Simulation summary

Task: estimate the PBEsol on HSE06 geometries result for the C$_{\mathrm{i}}$–H$_{\mathrm{i}}$ center in Si (charge 0, spin 1/2, about C1 symmetry, nucleus: C with 1 H at 1.10 Å and 3 Si at 1.84 to 1.91 Å, part of the defect, 1.84 Å from the atom with the most spin).
Answer: net spin on the atom (in its Voronoi cell) 0.012 electrons

Task: estimate the ωB97M-V/SMD//B3LYP-D4 result for the cleavage of the Si–Si bond in the Si cluster model Si(OH)$_3$-SiH$_3$ by aqueous H$_2$F$_3$⁻ (3 further explicit waters, etchant at 1 mol/L, associative path) (remark: this method missed its lab check).
Answer: gas-phase electronic part of the Gibbs energy barrier at 25 °C -56.8 kJ/mol, continuum solvation part of the Gibbs energy barrier at 25 °C 40.6 kJ/mol, zero-point part of the Gibbs energy barrier at 25 °C 11.9 kJ/mol, thermal enthalpy part of the Gibbs energy barrier at 25 °C -1.4 kJ/mol and entropic (-TΔS) part of the Gibbs energy barrier at 25 °C 56.6 kJ/mol